Calculated properties

Formula	Symmetry	System	Functional	Remark	Result	lab value
orthorhombic BaFe2Se3	Pnma	-	r²SCAN	not the ground state; doubtful: it includes the strain energy of another functional's geometry	formation enthalpy -0.98 eV per atom	-
NiAs-type chromium monoantimonide	-	-	GGA-PBEsol	-	density of states N(E) averaged over approximately EF ± 0.4 eV 0.587 states/eV per atom; spin polarisation of the electronic states near the Fermi level 34.31 %; largest on-site spin moment 2.829 Bohr magnetons	ordered moment = 2.7 μB (for Cr, 298 K, neutron diffraction)
trigonal InAl2P2As	P3m1	(11-20) surface plane, 8.0 Å film	revTPSS	doubtful: it includes the strain energy of another functional's geometry	surface energy per unit area 0.63 J m⁻²	-
monoclinic titanium orthosilicate (TiSiO4)	C2	-	r2SCAN+SOC	-	V/N 17.5 Å³ per atom	-